Calculated properties

An O atom (bonded to 1 Ga and 2 Zn; 3.16 Å from the defect) at interstitial H (charge -1; as a hydroxyl; nearest metals Ga at 2.6 Å, Zn at 2.6 Å, Zn at 2.7 Å, In at 3.0 Å and Ga at 3.2 Å) in am-InGaZnO4 was studied in LAK on r2SCAN geometries (remark: such values missed their lab check; a learned potential made the glass; it may ionize in a larger cell; metals trap two of the electrons, and in HSE06 such forms are almost never as stable as charge +1; includes a lasting rearrangement of the glass), where its ¹⁷O C_Q equals 4.30 MHz.